Simulation summary

Crystal	Symmetry	Case	Method	Remark	Formation energy [eV]
zinc-blende gallium bismide	-	neutral Bi interstitial (Bi_i), 32-atom supercell, Ga-rich conditions	GGA-PBEsol	-	1.49
NiSi3P4	Fmm2, No. 42	neutral antisite Si on the Ni sublattice (SiNi), +0.75% biaxial (110) strain, 32-atom supercell, elemental reference states	GGA-PBE	doubtful: it includes the strain energy of another functional's geometry	3.98
ordered Ge0.5Si2.5N4	Pm, No. 6	neutral N interstitial (N_i), 42-site supercell, all Δμ = 0 relative to the elemental phases	r²SCAN	doubtful: it includes the strain energy of another functional's geometry	5.11
NbTa2HfC4	C2/m, No. 12	neutral antisite Hf on the Ta sublattice (HfTa), 32-site supercell, all Δμ = 0 relative to the elemental phases	GGA-PBEsol	-	-0.63